DFT results

Crystal; Symmetry; Theory; Coefficient of the k-linear term in the conduction-band-edge spin splitting calculated with HSE06 [eV Å]; HSE06 overall share of conduction-band-edge spins along a single axis [%]; Eg^dir − Eg (HSE06+SOC) [eV]; Overall single-axis fraction of the VBM spin texture (HSE06) [%]; Valence-band-edge valley splitting calculated with HSE06 [meV]; Rashba contribution to the spin texture at the conduction band edge (HSE06) [%]
monoclinic Bi(OH)Te·2H2O; Cm; HSE06 with spin-orbit coupling; 0.16; 53; 0.00; 58; 0.000; 100